Formula; Space group; Case; Method; Result
orthorhombic RuNiCu intermetallic; Fmm2; under 5 GPa pressure; GGA-PBE; "longest Ru bond length in the first coordination shell 3.085 Å; relative change in volume ΔV/V0 -2.374 %"
orthorhombic ruthenium tungsten oxide (RuWO5); Amm2; under biaxial strain of +1.5% in the (010) plane; r²SCAN; "longest Ru bond length in the first coordination shell 2.125 Å; strain perpendicular to the (010) plane -0.649 %"